{"formula": "AlB2-type MgB2", "sg": "P6/mmm", "xc": "r2SCAN+SOC", "remark": "The undoped crystal's own electrons and holes change the coefficient by 10 μV/K or more up to 10²¹ per cm³ at 300 K, up to 10²¹ at 600 K and up to 10²¹ at 900 K, and the second set's often at heavier doping and lower temperature too. Those values hang on the overlap, and on giving electrons and holes the same relaxation time. r2SCAN can close a real gap. HSE06 gives these bands no gap", "intrinsic carrier density at 300 K [cm^-3]": 8.8e+21, "intrinsic carrier density at 600 K [cm^-3]": 8.8e+21, "intrinsic carrier density at 900 K [cm^-3]": 8.8e+21}
{"formula": "ordered Hf0.5Ti0.5S2", "sg": "#12", "xc": "HSE06+SOC", "intrinsic carrier density at 600 K [cm^-3]": 4e+15, "intrinsic carrier density at 900 K [cm^-3]": 2.9e+17}
{"formula": "ThCu2Ba2S5", "sg": "#12", "xc": "HSE06+SOC", "intrinsic carrier density at 900 K [cm^-3]": 2.9e+15}
{"formula": "ZrScCuS4", "sg": "#74", "xc": "HSE06+SOC", "intrinsic carrier density at 600 K [cm^-3]": 2.4e+16, "intrinsic carrier density at 900 K [cm^-3]": 5.8e+17}
{"formula": "CuLaBaTeS2", "sg": "#63", "xc": "r2SCAN+SOC", "remark": "The undoped crystal's own electrons and holes change the coefficient by 10 μV/K or more up to 10¹⁸ per cm³ at 900 K, and the second set's often at heavier doping and lower temperature too. Those values hang on the gap, and on giving electrons and holes the same relaxation time. r2SCAN usually makes a gap too narrow. HSE06 gives these bands a gap of 1.60 eV", "intrinsic carrier density at 600 K [cm^-3]": 9.7e+14, "intrinsic carrier density at 900 K [cm^-3]": 8.4e+16}
{"formula": "ordered CdTe0.2Se0.8", "sg": "#156", "xc": "r2SCAN+SOC", "remark": "The undoped crystal's own electrons and holes change the coefficient by 10 μV/K or more up to 10¹⁹ per cm³ at 600 K and up to 10¹⁹ at 900 K, and the second set's often at heavier doping and lower temperature too. Those values, of which some even have their sign reversed, hang on the gap, and on giving electrons and holes the same relaxation time. r2SCAN usually makes a gap too narrow. HSE06 gives these bands a gap of 0.58 eV", "intrinsic carrier density at 300 K [cm^-3]": 2.9e+16, "intrinsic carrier density at 600 K [cm^-3]": 6.9e+17, "intrinsic carrier density at 900 K [cm^-3]": 2.7e+18}
{"formula": "InTi2C MAX phase", "xc": "r2SCAN+SOC", "remark": "The undoped crystal's own electrons and holes change the coefficient by 10 μV/K or more up to 10²¹ per cm³ at 300 K, up to 10²¹ at 600 K and up to 10²¹ at 900 K, and the second set's often at heavier doping and lower temperature too. Those values hang on the overlap, and on giving electrons and holes the same relaxation time. r2SCAN can close a real gap. HSE06 gives these bands no gap", "intrinsic carrier density at 300 K [cm^-3]": 9.9e+21, "intrinsic carrier density at 600 K [cm^-3]": 9.9e+21, "intrinsic carrier density at 900 K [cm^-3]": 1e+22}
{"formula": "Ca2Bi", "sg": "I4/mmm", "xc": "r2SCAN+SOC", "remark": "The undoped crystal's own electrons and holes change the coefficient by 10 μV/K or more up to 10¹⁹ per cm³ at 300 K, up to 10²⁰ at 600 K and up to 10²¹ at 900 K, and the second set's often at heavier doping and lower temperature too. Those values, of which some even have their sign reversed, hang on the gap, and on giving electrons and holes the same relaxation time. r2SCAN usually makes a gap too narrow. HSE06 gives these bands a gap of 0.44 eV", "intrinsic carrier density at 300 K [cm^-3]": 5.8e+18, "intrinsic carrier density at 600 K [cm^-3]": 5.9e+19, "intrinsic carrier density at 900 K [cm^-3]": 1.6e+20}
{"formula": "IrSmSi3", "sg": "#107", "xc": "HSE06 hybrid DFT", "intrinsic carrier density at 300 K [cm^-3]": 3.4e+21, "intrinsic carrier density at 600 K [cm^-3]": 3.5e+21, "intrinsic carrier density at 900 K [cm^-3]": 3.5e+21}
{"formula": "β-SnSe", "sg": "Cmcm", "xc": "HSE06+SOC", "intrinsic carrier density at 300 K [cm^-3]": 7.3e+14, "intrinsic carrier density at 600 K [cm^-3]": 1.9e+17, "intrinsic carrier density at 900 K [cm^-3]": 1.8e+18}
{"formula": "BiSr4SbO", "sg": "#107", "xc": "r2SCAN+SOC", "remark": "The undoped crystal's own electrons and holes change the coefficient by 10 μV/K or more up to 10¹⁸ per cm³ at 900 K, and the second set's often at heavier doping and lower temperature too. Those values hang on the gap, and on giving electrons and holes the same relaxation time. r2SCAN usually makes a gap too narrow. HSE06 gives these bands a gap of 1.11 eV", "intrinsic carrier density at 600 K [cm^-3]": 2e+15, "intrinsic carrier density at 900 K [cm^-3]": 9.4e+16}
{"formula": "ordered CuIn0.5Al0.5SeS", "sg": "#1", "xc": "r2SCAN+SOC", "remark": "The undoped crystal's own electrons and holes change the coefficient by 10 μV/K or more up to 10¹⁸ per cm³ at 900 K, and the second set's often at heavier doping and lower temperature too. Those values hang on the gap, and on giving electrons and holes the same relaxation time. r2SCAN usually makes a gap too narrow. HSE06 gives these bands a gap of 1.71 eV", "intrinsic carrier density at 600 K [cm^-3]": 4.8e+15, "intrinsic carrier density at 900 K [cm^-3]": 2.1e+17}
{"formula": "Zr2HfN4", "sg": "#63", "xc": "HSE06+SOC", "intrinsic carrier density at 600 K [cm^-3]": 6.9e+16, "intrinsic carrier density at 900 K [cm^-3]": 1.3e+18}
{"formula": "GaGeTe", "sg": "R-3m", "xc": "r2SCAN+SOC", "remark": "The undoped crystal's own electrons and holes change the coefficient by 10 μV/K or more up to 10¹⁸ per cm³ at 600 K and up to 10¹⁹ at 900 K, and the second set's often at heavier doping and lower temperature too. Those values, of which some even have their sign reversed, hang on the gap, and on giving electrons and holes the same relaxation time. r2SCAN usually makes a gap too narrow. HSE06 gives these bands a gap of 0.80 eV", "intrinsic carrier density at 300 K [cm^-3]": 6.3e+14, "intrinsic carrier density at 600 K [cm^-3]": 2.4e+17, "intrinsic carrier density at 900 K [cm^-3]": 2.3e+18}
{"formula": "Zn3GaRhO6", "sg": "R3m", "xc": "r2SCAN+SOC", "remark": "The undoped crystal's own electrons and holes change the coefficient by 10 μV/K or more up to 10¹⁸ per cm³ at 600 K and up to 10¹⁹ at 900 K, and the second set's often at heavier doping and lower temperature too. Those values, of which some even have their sign reversed, hang on the gap, and on giving electrons and holes the same relaxation time. r2SCAN usually makes a gap too narrow. HSE06 gives these bands a gap of 2.30 eV; The holes are so heavy that they may hop rather than move in bands, which the calculation assumes", "intrinsic carrier density at 600 K [cm^-3]": 3.3e+16, "intrinsic carrier density at 900 K [cm^-3]": 8.3e+17}
{"formula": "Ag2HgSiTe2Se2", "sg": "C2", "xc": "HSE06+SOC", "intrinsic carrier density at 600 K [cm^-3]": 2.8e+15, "intrinsic carrier density at 900 K [cm^-3]": 1.2e+17}